Simulation summary

With r2SCAN, we obtain for a statistically disordered mixed crystal of Y0.5Ca0.5Mn2Ge2 (I4/mmm, tetragonal) a mean nearest neighbour distances (Ca–Mn) of 3.40 Å, a mean nearest neighbour distances (Ca–Ge) of 3.19 Å, a mean nearest neighbour distances (Y–Mn) of 3.39 Å and a mean nearest neighbour distances (Y–Ge) of 3.17 Å.
With r2SCAN, we obtain for a statistically disordered mixed crystal of Sr0.631Ba0.369O (Fm-3m, cubic) a mean nearest neighbour distances (Ba–O) of 2.72 Å and a mean nearest neighbour distances (Sr–O) of 2.62 Å.
With r2SCAN+U, we obtain for a statistically disordered mixed crystal of Ti0.25V0.75O2 (C2/m, monoclinic) a mean nearest neighbour distances (V–O) of 1.90 Å and a mean nearest neighbour distances (Ti–O) of 1.92 Å.
With r2SCAN, we obtain for a statistically disordered mixed crystal of YCo0.25Ge0.75 (Cmcm, orthorhombic) a mean nearest neighbour distances (Ge–Ge) of 2.63 Å, a mean nearest neighbour distances (Ge–Co) of 2.53 Å and a mean nearest neighbour distances (Co–Co) of 2.26 Å.
Calculations on a statistically disordered mixed crystal of Cu2Hg0.75Mn0.25SiS4 (Pmn2_1, orthorhombic) with r2SCAN yield a mean nearest neighbour distances (Hg–S) of 2.57 Å and a mean nearest neighbour distances (Mn–S) of 2.44 Å.
Calculations on a statistically disordered mixed crystal of Pb0.238Ba0.762TiO3 (P4mm, tetragonal) with r2SCAN yield a mean nearest neighbour distances (Ba–O) of 2.85 Å and a mean nearest neighbour distances (Pb–O) of 2.86 Å.
Calculations on a statistically disordered mixed crystal of Cu2CdGeTe2Se2 (I-42m, tetragonal) with r2SCAN+rVV10 yield a mean nearest neighbour distances (Cu–Te) of 2.55 Å, a mean nearest neighbour distances (Cu–Se) of 2.41 Å, a mean nearest neighbour distances (Cd–Te) of 2.81 Å, a mean nearest neighbour distances (Cd–Se) of 2.67 Å, a mean nearest neighbour distances (Ge–Te) of 2.61 Å and a mean nearest neighbour distances (Ge–Se) of 2.43 Å.
With r2SCAN+rVV10, we obtain for a statistically disordered mixed crystal of Mn0.25Cd0.75Se (F-43m, cubic) a mean nearest neighbour distances (Cd–Se) of 2.64 Å and a mean nearest neighbour distances (Mn–Se) of 2.54 Å.
Calculations on a random alloy of Mg0.9Zn0.1WO4 (P2/c) with r2SCAN yield a mean nearest neighbour distances (Mg–O) of 2.09 Å and a mean nearest neighbour distances (Zn–O) of 2.11 Å.
Calculations on a random alloy of V0.5Mo0.5 (Im-3m) with r2SCAN yield a mean nearest neighbour distances (V–V) of 2.65 Å, a mean nearest neighbour distances (V–Mo) of 2.65 Å and a mean nearest neighbour distances (Mo–Mo) of 2.67 Å.
Calculations on a statistically disordered mixed crystal of Rh0.5Pd0.5Te (P6_3/mmc, hexagonal) with r2SCAN yield a mean nearest neighbour distances (Pd–Pd) of 2.83 Å, a mean nearest neighbour distances (Pd–Rh) of 2.87 Å, a mean nearest neighbour distances (Pd–Te) of 2.81 Å, a mean nearest neighbour distances (Rh–Rh) of 2.89 Å and a mean nearest neighbour distances (Rh–Te) of 2.73 Å.
With r2SCAN, we obtain for a statistically disordered mixed crystal of Y0.65La0.35NbO4 (C2/c, monoclinic) a mean nearest neighbour distances (La–O) of 2.48 Å and a mean nearest neighbour distances (Y–O) of 2.38 Å.
Calculations on a random alloy of Cr2.25Ta0.75B4 (Immm) with r2SCAN yield a mean nearest neighbour distances (Cr–B) of 2.29 Å and a mean nearest neighbour distances (Ta–B) of 2.34 Å.
Calculations on a statistically disordered mixed crystal of Rh0.5Co0.5Al (Pm-3m, cubic) with r2SCAN yield a mean nearest neighbour distances (Co–Al) of 2.51 Å and a mean nearest neighbour distances (Rh–Al) of 2.55 Å.
Calculations on a statistically disordered mixed crystal of Pd0.143Mg1.857Si (Fm-3m, cubic) with r2SCAN yield a mean nearest neighbour distances (Mg–Si) of 2.73 Å and a mean nearest neighbour distances (Pd–Si) of 2.60 Å.
Calculations on a statistically disordered mixed crystal of CaRu0.25Sn0.75O3 (Pnma, orthorhombic) with r2SCAN yield a mean nearest neighbour distances (Sn–O) of 2.06 Å and a mean nearest neighbour distances (Ru–O) of 2.01 Å.